tetragonal Ba₂Pd₄Sb₃P (P4̄m2) / r²SCAN / unscreened Drude plasma frequency ħω_p 3.97 eV / lowest principal unscreened plasma frequency 1.64 eV / lowest plasmon frequency 12.15 eV / −Re(ε)/Im(ε) at a wavelength of 633 nm 0.66 / percentage of solar radiation absorbed by an opaque slab 42 % / fraction of daylight transmitted by a 10-nm-thick film 56 %
triclinic C₆H₂N₂S₂ (P1̄) / r2SCAN+rVV10 / average C Bader charge 0.23 e / average H Bader charge 0.18 e / average N Bader charge -1.28 e / average S Bader charge 0.42 e
orthorhombic CsGdHgSe₃ (cesium gadolinium mercury selenide) (Cmcm) / r2SCAN+rVV10 / shear modulus of elasticity 17.7 GPa / Young's modulus E 43.7 GPa / negative ratio of transverse to axial strain 0.24 / density 6.45 g cm⁻³ / bulk modulus (K) 26.2 GPa / elastic anisotropy index Aᵁ 0.81; vs experimental value: density = 6.405 g/cm³ (orthorhombic, 153 K, calculated from X-ray cell)
rhombohedral CeZnF₆ (cerium zinc fluoride) (R3̄) / r²SCAN / E_f -3.42 eV/atom
SrPd2AlSn (P4/nmm) / r²SCAN / orbital-resolved DOS at EF for Sr 4d (eV⁻¹ per Sr atom) 0.57 / orbital-resolved DOS at EF for Pd 4d (eV⁻¹ per Pd atom) 0.27 / orbital-resolved DOS at EF for Al 3p (eV⁻¹ per Al atom) 0.78 / orbital-resolved DOS at EF for Sn 5s (eV⁻¹ per Sn atom) 0.062 / orbital-resolved DOS at EF for Sn 5p (eV⁻¹ per Sn atom) 0.63
orthorhombic Ag₂NiF₄ (silver nickel fluoride) (Pbam) / r2SCAN+U / Vzz at the Ag nucleus -5.92 ×10²¹ V/m² / electric field gradient asymmetry η at the silver nucleus 0.05 / Vzz at the Ni nucleus -3.06 ×10²¹ V/m² / electric field gradient asymmetry η at the nickel nucleus 0.17 / magnitude of the Ni quadrupole coupling constant 12.0 MHz / maximum nickel nuclear quadrupole resonance (NQR) frequency 6.02 MHz
hexagonal intermetallic Ba₂Pd₇In₁₂ (P6̄) / r²SCAN / electron occupation of the 5p subshell per barium atom 5.9 / occupied Ba 5p band center relative to the Fermi level -13.64 eV / electron occupation of the 4d subshell per palladium atom 9.4 / occupied Pd 4d band center relative to the Fermi level -3.18 eV / electron occupation of the 5s subshell per indium atom 1.1 / occupied In 5s band center relative to the Fermi level -5.64 eV
CaSc3Ag4 (P4/mmm) / r²SCAN / plasma energy 4.85 eV / rms band velocity at the Fermi level 5.09 ×10⁵ m/s / ρ0 × λ 11.1 ×10⁻¹⁶ Ω m² / minimum plasma frequency 4.81 eV / maximum plasma frequency 4.87 eV / ρ0λ along the best axis 10.9 ×10⁻¹⁶ Ω m²
Ta3Rh4Cu (Pmma) / r²SCAN / imaginary part of the interband dielectric function at 3 eV 20 / imaginary part of the interband dielectric function at 5 eV 13
orthorhombic intermetallic FeNi₂Rh₃ (Cmmm) / r²SCAN / density of states at the Fermi level 0.83 per eV per atom
tetragonal TiNb₂Sb (titanium niobium antimonide) (P4₂/mmc) / r²SCAN / C11 270 GPa / C12 111 GPa / C13 104 GPa / C33 274 GPa / C44 51.4 GPa / C66 9.8 GPa
monoclinic TiMn₂As₄ (titanium manganese arsenide) (C2/m) / r²SCAN / magnitude of the Mn quadrupole coupling constant 21.1 MHz / maximum manganese nuclear quadrupole resonance (NQR) frequency 6.29 MHz
Sc2Pt4AlGe (Amm2) / r²SCAN / orbital-resolved DOS at EF for Sc 3d (eV⁻¹ per Sc atom) 0.36 / orbital-resolved DOS at EF for Pt 5d (eV⁻¹ per Pt atom) 0.13 / orbital-resolved DOS at EF for Al 3p (eV⁻¹ per Al atom) 0.33 / orbital-resolved DOS at EF for Ge 4s (eV⁻¹ per Ge atom) 0.030 / orbital-resolved DOS at EF for Ge 4p (eV⁻¹ per Ge atom) 0.24
trigonal Li₂RaMnV₂O₈ (P3̄) / r2SCAN+U / net magnetization 0.00 μB/atom
Ca3Ni8Sn (R3m) / r²SCAN / nearest-neighbour Ni–Ni distance 2.45 Å / minimum calcium–nickel bond distance d_min 2.86 Å / minimum nickel–tin bond distance d_min 2.88 Å
orthorhombic intermetallic Sr₂Au₂Zn (Immm) / r²SCAN / Vzz at the Sr nucleus -2.28 ×10²¹ V/m² / electric field gradient asymmetry η at the strontium nucleus 0.37 / magnitude of the Sr quadrupole coupling constant 16.8 MHz / maximum strontium nuclear quadrupole resonance (NQR) frequency 2.77 MHz / Vzz at the Zn nucleus 5.71 ×10²¹ V/m² / electric field gradient asymmetry η at the zinc nucleus 0.10